{"formula": "hexagonal TiPdGe", "sg": "P-62m", "case": "ε_[11-20] = -1%, uniaxial", "xc": "HSE06", "electronic density of states near the Fermi level (within about 0.2 eV) [states/eV per atom]": 0.237, "E_strain [meV per atom]": 0.857, "axial stress under uniaxial loading (tensile positive) [GPa]": -1.768}
{"formula": "trigonal AgCu3In2", "sg": "P3m1", "xc": "LDA", "electronic density of states near the Fermi level (within about 0.2 eV) [states/eV per atom]": 0.328}
{"formula": "orthorhombic hafnium monoboride (HfB)", "sg": "Cmcm", "xc": "WC", "electronic density of states near the Fermi level (within about 0.2 eV) [states/eV per atom]": 0.545, "average Fermi velocity [10⁵ m/s]": 4.178}
{"formula": "tetragonal Ti2MoAu", "sg": "P4/mmm", "xc": "r2SCAN", "electronic density of states near the Fermi level (within about 0.2 eV) [states/eV per atom]": 0.799, "average Fermi velocity [10⁵ m/s]": 3.385}
{"formula": "tetragonal Ba2SbBr", "sg": "P4/mmm", "case": "fixed Sr2SbBr cell", "xc": "AM05", "electronic density of states near the Fermi level (within about 0.2 eV) [states/eV per atom]": 0.093}
{"formula": "orthorhombic iridium monoboride (IrB)", "sg": "Pnma", "xc": "HSE06", "electronic density of states near the Fermi level (within about 0.2 eV) [states/eV per atom]": 0.066, "ΔE (vs. P4/nmm phase) [meV per atom]": -48.67}
{"formula": "hexagonal Ru5Cu3", "sg": "P-6m2", "xc": "PBEsol+SOC", "electronic density of states near the Fermi level (within about 0.2 eV) [states/eV per atom]": 0.721}
{"formula": "tetragonal TiPtNi2", "sg": "P4/mmm", "xc": "LDA", "electronic density of states near the Fermi level (within about 0.2 eV) [states/eV per atom]": 0.320, "average Fermi velocity [10⁵ m/s]": 2.445}
{"formula": "cubic Ti2NbPt", "sg": "Fm-3m", "xc": "AM05", "electronic density of states near the Fermi level (within about 0.2 eV) [states/eV per atom]": 0.991, "average Fermi velocity [10⁵ m/s]": 2.850}
{"formula": "tetragonal InGaBi2", "sg": "P-4m2", "xc": "LDA", "electronic density of states near the Fermi level (within about 0.2 eV) [states/eV per atom]": 0.101}
{"formula": "orthorhombic BaSr3SiGe3", "sg": "Pmm2", "xc": "LDA", "electronic density of states near the Fermi level (within about 0.2 eV) [states/eV per atom]": 0.353}
{"formula": "TiIr3", "sg": "Pm-3m", "case": "on the lattice of TiNi3", "xc": "TPSS", "electronic density of states near the Fermi level (within about 0.2 eV) [states/eV per atom]": 0.461, "average Fermi velocity [10⁵ m/s]": 6.637}
{"formula": "NbPdGe", "sg": "P-62m", "xc": "HSE06", "electronic density of states near the Fermi level (within about 0.2 eV) [states/eV per atom]": 0.556}
{"formula": "tetragonal AgCuSn4", "sg": "P4/mmm", "xc": "PBEsol", "electronic density of states near the Fermi level (within about 0.2 eV) [states/eV per atom]": 0.462}
{"formula": "rhombohedral HfPtS2", "sg": "R-3m", "xc": "r²SCAN+SOC", "electronic density of states near the Fermi level (within about 0.2 eV) [states/eV per atom]": 0.611, "average Fermi velocity [10⁵ m/s]": 3.199}
{"formula": "tetragonal BaAg2Sn2", "sg": "I4/mmm", "case": "+1.5% (100) biaxial strain", "xc": "TM", "electronic density of states near the Fermi level (within about 0.2 eV) [states/eV per atom]": 0.372, "E_strain [meV per atom]": 3.772, "mean in-plane stress (negative in compression) [GPa]": 1.624}
{"formula": "Zr3PdZn2", "sg": "P4/mmm", "xc": "LDA", "electronic density of states near the Fermi level (within about 0.2 eV) [states/eV per atom]": 0.757}
{"formula": "tetragonal SrCuGa", "sg": "P4/nmm", "xc": "HSE06", "electronic density of states near the Fermi level (within about 0.2 eV) [states/eV per atom]": 0.550}
{"formula": "hexagonal Ti4CuGaC2", "sg": "P-6m2", "xc": "rMS-RPBEl", "electronic density of states near the Fermi level (within about 0.2 eV) [states/eV per atom]": 0.677}
{"formula": "tetragonal TiCu2Al", "sg": "P4/mmm", "xc": "r²SCAN+rVV10", "electronic density of states near the Fermi level (within about 0.2 eV) [states/eV per atom]": 0.759, "average Fermi velocity [10⁵ m/s]": 3.536}
{"formula": "Y4RuZn3", "sg": "P4/mmm", "case": "on the lattice of Y4RuCu3", "xc": "HSE06", "electronic density of states near the Fermi level (within about 0.2 eV) [states/eV per atom]": 0.603}
{"formula": "trigonal HfTaGaC", "sg": "P-3m1", "case": "(11-20) plane strained biaxially by +1%, remaining dimensions unchanged", "xc": "HSE06", "electronic density of states near the Fermi level (within about 0.2 eV) [states/eV per atom]": 0.236, "E_strain [meV per atom]": 3.971, "mean in-plane stress (negative in compression) [GPa]": 4.089}
{"formula": "hexagonal ScNiZn4", "sg": "P-6m2", "case": "fixed YNiZn4 cell", "xc": "HSE12s", "electronic density of states near the Fermi level (within about 0.2 eV) [states/eV per atom]": 0.416}
{"formula": "cubic ZrTaTi2", "sg": "Fm-3m", "xc": "SCAN", "electronic density of states near the Fermi level (within about 0.2 eV) [states/eV per atom]": 1.954, "average Fermi velocity [10⁵ m/s]": 3.164}
{"formula": "tetragonal TaRuRh2", "sg": "P4/mmm", "xc": "BEEF-vdW", "electronic density of states near the Fermi level (within about 0.2 eV) [states/eV per atom]": 0.830, "average Fermi velocity [10⁵ m/s]": 4.508}
{"formula": "monoclinic HfZrSe2Te2", "sg": "Cm", "case": "-1.5% (100) biaxial strain", "xc": "r²SCAN+D3(BJ)", "electronic density of states near the Fermi level (within about 0.2 eV) [states/eV per atom]": 0.157, "E_strain [meV per atom]": 4.283, "mean in-plane stress (negative in compression) [GPa]": -1.594}
{"formula": "orthorhombic BaCa", "sg": "Cmmm", "case": "fixed BaSr cell", "xc": "r2SCAN", "electronic density of states near the Fermi level (within about 0.2 eV) [states/eV per atom]": 1.434, "average Fermi velocity [10⁵ m/s]": 2.530, "direction-averaged Drude plasma frequency [eV]": 2.234, "direction-averaged ρλ [10⁻¹⁶ Ω m²]": 32.74}
{"formula": "tetragonal NiAg2", "sg": "I4/mmm", "xc": "PBEsol", "remark": "doubtful: the average over energy may be far from the value at the Fermi level itself, and can even change the other way", "electronic density of states near the Fermi level (within about 0.2 eV) [states/eV per atom]": 0.734, "average Fermi velocity [10⁵ m/s]": 4.167}
{"formula": "tetragonal NiCoGa2", "sg": "P4/mmm", "xc": "PBEsol", "electronic density of states near the Fermi level (within about 0.2 eV) [states/eV per atom]": 0.512, "average Fermi velocity [10⁵ m/s]": 4.074}
{"formula": "orthorhombic LaYCu2", "sg": "Amm2", "xc": "HISS", "electronic density of states near the Fermi level (within about 0.2 eV) [states/eV per atom]": 0.691, "average Fermi velocity [10⁵ m/s]": 3.411}
{"formula": "orthorhombic Mo3WN2", "sg": "Pmm2", "case": "ε_[001] = -1%, uniaxial", "xc": "r²SCAN+SOC", "electronic density of states near the Fermi level (within about 0.2 eV) [states/eV per atom]": 0.353, "E_strain [meV per atom]": 1.843, "axial stress under uniaxial loading (tensile positive) [GPa]": -4.986}
{"formula": "orthorhombic NbCr2Si", "sg": "Ama2", "xc": "MS-PBEl", "electronic density of states near the Fermi level (within about 0.2 eV) [states/eV per atom]": 0.652}